Simulation summary

compound  space group  system  method  remark  E_surf [J/m2]
HfMoN2(0 1 0) surface  #62  film 4.5 angstroms in thickness  PET-OMAD-S (machine-learned potential)  -  2.27
L21 AlHfNi2(1 1 0) surface  -  film 6.4 angstroms in thickness  CHGNet 0.3.0 (machine-learned potential)  -  1.16
CuMgNiSc(1 1 0) surface  #216  film 6.6 angstroms in thickness  HSEsol  doubtful: it includes the strain energy of another functional's geometry  1.38
Au3Ag  P63/mmc  (0001) surface, 9.6 Å film  HSE06 hybrid DFT  doubtful: it includes the strain energy of another functional's geometry  0.77
Zr4CN3  P4/mmm  (110) surface, 9.2 Å film  HSE06 hybrid DFT  doubtful: it includes the strain energy of another functional's geometry  1.55
LiRhS2(10-10) surface  #164  film 9.3 angstroms in thickness  DFT (PBEsol)  -  1.00
CuInTe2 (copper indium ditelluride)  #31  (1 0 0) facet, film 4.4 angstroms in thickness  r2SCAN meta-GGA  -  0.26
InGaO2  R-3m  (10-10) surface, 5.2 Å film  DFT (PBEsol)  -  1.24
CuMo2Ru(1 1 0) surface  #99  film 4.5 angstroms in thickness  DFT (PBEsol)  -  2.12
Al6CoNi(11-20) surface  #160  film 6.9 angstroms in thickness  DFT (PBEsol)  -  1.32
ordered MgSe0.5Te0.5(1 1 0) surface  #123  film 14.3 angstroms in thickness  HSE06 hybrid DFT  -  0.20
O3PbRb2(1 1 0) surface  #62  film 7.9 angstroms in thickness  MACE-MPA-0+D3(BJ) (machine-learned potential)  -  0.56